Computed values

[r²SCAN ΔSCF] amorphous 10:1:1 indium-gallium-zinc oxide, Ga atom (neighbours O at 1.92, 1.95, 1.99 and 2.00 Å; H at 1.63 Å; nearest metal In at 3.23 Å; 1.63 Å from the defect) at interstitial H (charge -1; as H on metal; nearest metals Ga at 1.6 Å, In at 2.9 Å, In at 3.1 Å, Zn at 3.2 Å and In at 3.3 Å) (remark: not checked against measurements; a learned potential made the glass; the structure isn't a minimum in HSE06; usually not the lowest form at this charge; without the cell's charged background, about 0.2 eV higher per unit of positive charge): Ga 2p core-level binding energy shift relative to the Ga average in the defect-free film = -0.21 eV
[LAK ΔSCF on r²SCAN geometries] amorphous InGaZnO4 of low density (5.24 g/cm³), metal with a share of the trapped electrons at an O vacancy holding one H (charge -1; with two electrons trapped on metals) (remark: not checked against measurements; a learned potential made the glass; without the cell's charged background, about 0.2 eV higher per unit of positive charge; some sites may ionize in a larger cell; most sites are probably less stable than at charge +1): Ga 2p BE shift vs. the defect-free film's Ga mean (average of 11 Ga sites) = -0.57 eV, min. ΔBE(Ga 2p) (11 Ga sites, vs. mean Ga BE of the defect-free film) = -0.94 eV, Ga 2p chemical shift with respect to the average Ga 2p binding energy in the defect-free film, highest of 11 sites where that atom is gallium = -0.04 eV, Zn 2p BE shift vs. the defect-free film's Zn mean (average of 11 Zn sites) = -0.02 eV, min. ΔBE(Zn 2p) (11 Zn sites, vs. mean Zn BE of the defect-free film) = -0.60 eV, Zn 2p chemical shift with respect to the average Zn 2p binding energy in the defect-free film, highest of 11 sites where that atom is zinc = 0.62 eV
[r²SCAN ΔSCF] amorphous oxide of Ga and Zn in the atomic ratio 1:1, Ga atom (with a share of the trapped electrons; neighbours O at 1.87, 1.88 and 2.10 Å; nearest metal Zn at 2.62 Å; 1.49 Å from the defect) at an O vacancy (charge 0; the missing O was bonded to 1 Ga and 2 Zn; nearest metals Ga at 1.5 Å, Zn at 1.6 Å, Zn at 1.8 Å, Zn at 2.9 Å and Zn at 3.8 Å) (remark: not checked against measurements; a learned potential made the glass): Ga 2p core-level binding energy shift relative to the Ga average in the defect-free film = -0.29 eV
[r²SCAN ΔSCF] wurtzite GaN in P6_3mc, mercury-for-gallium substitution (Hg_Ga), charge -1, atom: Ga with 4 N at 1.89 to 1.96 Å, 3.2 Å from the defect (remark: such values missed their lab check, which had only other elements): change in gallium 2p binding energy from its perfect-crystal value = -0.52 eV, initial-state contribution to the Ga 2p core-level shift relative to the perfect crystal = -0.50 eV, final-state contribution to the Ga 2p core-level shift relative to the perfect crystal = -0.02 eV
[LAK ΔSCF on r²SCAN geometries] amorphous In-Ga-Zn oxide (In:Ga:Zn = 2:3:1), Ga atom (with a share of the trapped electrons; neighbours O at 1.90, 1.94 and 1.96 Å; nearest metal In at 2.65 Å; 4.07 Å from the defect) at interstitial H (charge -1; as a hydroxyl; nearest metals Ga at 2.3 Å, Ga at 2.4 Å, In at 2.7 Å, In at 2.8 Å and In at 3.0 Å) (remark: not checked against measurements; a learned potential made the glass; metals trap two of the electrons, and in HSE06 such forms are almost never as stable as charge +1; includes a lasting rearrangement of the glass; without the cell's charged background, about 0.2 eV higher per unit of positive charge): Ga 2p core-level binding energy shift relative to the Ga average in the defect-free film = -0.38 eV